First-principles data

When the (0 0 1) face of ordered Ge₀.₅Si₀.₅O₂ (space group P2₁/c, #14) (film thickness 9.4 Å) is calculated with SCAN, the electron affinity is 4.23 eV.
We ran r2SCAN+D3(BJ)-ATM on the (1 0 0) face of Ba₂OHI (space group C2/m, #12) (film thickness 12.2 Å) and found that its electron affinity is 1.16 eV.